DFT results

Calculations on the transition state of the gas-phase protolysis NbCl3I2 + HI → NbCl2I3 + HCl (singlet path) with ωB97X-D3(BJ) yield a Nb-Cl distance (breaking bond) of 2.54 Å, a Nb-Cl Mayer bond order (breaking bond) of 0.69, a H-I distance (breaking bond) of 1.81 Å, a H-I Mayer bond order (breaking bond) of 0.56, a Nb-I distance (forming bond) of 2.95 Å and a Nb-I Mayer bond order (forming bond) of 0.65.